Simulation summary

- cubic BeZn3Te4 in P-43m: hybrid DFT (HSE06) formation energy -0.57 eV per atom
- magnesium aluminate spinel in Fd-3m, under uniaxial strain of +1% in the [110] direction: mTASK calculated band gap 8.22 eV